Computed values

- W_Ga-H complex near the a-HfO₂/a-InGaZnO₄ interface, 6.1 Å into the amorphous InGaZnO4 from interface 1: DFT-HSE06 (remark: one site in one model; this method missed its lab check) isotropic HFCC (183W) of the atom with the largest spin population, charge state +3 -113.9 MHz